DFT results

VTi5ZrN7 (#160) | SevenNet-l3i5 (machine-learned potential) | volume 9.8 Å³/atom